- ordered Mg$_{0.2}$Hg$_{0.2}$Zn$_{0.6}$Te (space group R3m): r²SCAN density 5.688 g/cm³, mean distance to the nearest neighbour 2.682 Å, lattice constant a 4.429 Å, lattice constant c 54.60 Å, mean distance from the Te site to its 4 nearest neighbours 2.720 Å
- AgAl$_2$NiRu (space group I4mm), (001)-plane biaxial strain: +0.75%: r2SCAN+rVV10 volume 14 Å³ per atom
- AlS$_6$ScY$_2$ (space group R3): GGA-PBEsol (remark: without LO-TO splitting) highest zone-center phonon frequency 345 cm⁻¹
- InPSZn (space group R3m): PET-OMAD-S (machine-learned potential) (remark: doubtful) mean lattice thermal conductivity at 300 K 17.78 W/(m K), lattice thermal conductivity across the c axis at 300 K 16.63 W/(m K), lattice thermal conductivity along the c axis at 300 K 20.07 W/(m K), mean lattice thermal conductivity at 300 K with a single isotope of each element 18.08 W/(m K)